Calculated properties

Compound & Case & Theory & Remark & Result \\
\hline
Sb on Si's site near the interface of SiO2 on Si(001) (model 3) & layer: amorphous SiO2, distance from interface 2: 1.2 Å, bonded atoms: 4 O & TASK & one site in one model; includes a wider rearrangement of the stack; not converged with the cell's size; the same calculation in HSE06 missed its lab check & effective correlation energy U_eff at charge state 0 0.29 eV \\
O interstitial near the amorphous Al2O3/amorphous In3GaZn2O8 interface & in a-In3GaZn2O8 7.3 Å from interface 2, nearest neighbours 1 In + 1 O + 1 Zn when q = +2, 2 In + 2 Zn when q = -2 & TASK & one site in one model; not converged with the cell's size; the same calculation in HSE06 missed its lab check & effective correlation energy U_eff at charge state +1 0.29 eV \\
self-trapped holes (a peroxide at charge +2) in amorphous Ga-Zn oxide (Ga:Zn = 1:1) & on atoms within a few Å of an O site at the top of the valence band, originally bonded to Ga at 1.85 Å, Zn at 1.92 Å, Zn at 2.04 Å & DD-PBE0 & a learned potential made the glass; not checked against measurements, and a related check on crystals missed; a single hole may be bound too weakly; one site in one model; a lower form of another sort isn't counted & effective electron correlation energy (U) -1.78 eV \\
In_Si defect near the interface between amorphous SiO2 and the amorphous InGaZnO4 beneath it & layer: amorphous SiO2, distance from interface 2: 5.8 Å, bonded atoms: 4 O & HSE06 & one site in one model; involves a charge at which the stack's own anions bond to each other; not converged with the cell's size; this method missed its lab check & effective correlation energy U_eff at charge state +1 0.75 eV; effective correlation energy U_eff at charge state 0 -1.16 eV \\
near-interface V_P at the HfO2/InP(001) interface, In-terminated & 2.0 Å into the InP from interface 2, the lower cation-terminated (001) face of InP against HfO2, at a site bonded to 4 In & r2SCAN & one site in one model; the same calculation in HSE06 missed its lab check & effective correlation energy U_eff at charge state +2 -0.32 eV \\
O interstitial near the amorphous La2O3/amorphous SiO2 interface & amorphous La2O3 layer, 1.8 Å away from interface 1, bonded to 4 lanthanum atom(s) when the charge is +2 and 4 when it is -2 & HSE06 & one site in one model; the defect moves or rebonds away from this site; not converged with the cell's size; its depth differs with its charge; this method missed its lab check & effective correlation energy U_eff at charge state +1 -1.02 eV \\
O vacancy in the vicinity of the a-HfO2/a-La2O3 interface & layer: amorphous La2O3, distance from interface 1: 2.3 Å, bonded atoms: 4 La & HISS & one site in one model; includes a wider rearrangement of the stack; the same calculation in HSE06 missed its lab check & effective correlation energy U_eff at charge state 0 0.29 eV \\
interstitial H near the interface of SiO2 on Ge(001) & 1.0 Å into the amorphous SiO2 from interface 2, bonded to 1 O at charge +1, bonded to 1 O at charge -1 & HSE06 & one site in one model; includes a wider rearrangement of the stack; the H stays a proton, with its electrons on the stack's own atoms; this method missed its lab check & effective correlation energy U_eff at charge state 0 0.13 eV \\
Si_Ga substitutional defect near the SiO2/GaN interface, polar-face model & GaN side of interface 1, the Ga-face (0001) of GaN facing SiO2, 3.3 Å in, 4 N neighbours & TASK & one site in one model; the same calculation in HSE06 missed its lab check & effective correlation energy U_eff at charge state 0 0.99 eV \\
interstitial O in amorphous In-Ga-O with an In/Ga atomic ratio of 3/1 & at a site where it relaxes in charge state 0 to a peroxide ion, with O–In bonds of 2.09 and 2.23 Å on one O and 2.20 and 2.22 Å on the other & r2SCAN & a learned potential made the glass; not checked against measurements, and a related check on crystals missed; a single hole may be bound too weakly; one site in one model & effective electron correlation energy (U) -0.56 eV \\
C on Si's site near the interface of nitrided SiO2 on the polar faces of 4H-SiC & 1.9 Å into the amorphous SiO2 from interface 2, the C face, (000-1), of 4H-SiC against nitrided SiO2, at a site bonded to 4 O & HISS & one site in one model; the same calculation in HSE06 missed its lab check & effective correlation energy U_eff at charge state +1 0.66 eV \\
interstitial H near the interface of HfO2 on Ga-terminated GaAs(001) & 5.4 Å into the GaAs from interface 2, the lower cation-terminated (001) face of GaAs against HfO2, bonded to 1 As + 1 Ga at charge +1, bonded to 1 Ga at charge -1 & HISS & one site in one model; its depth differs with its charge; the same calculation in HSE06 missed its lab check & effective correlation energy U_eff at charge state 0 -0.68 eV \\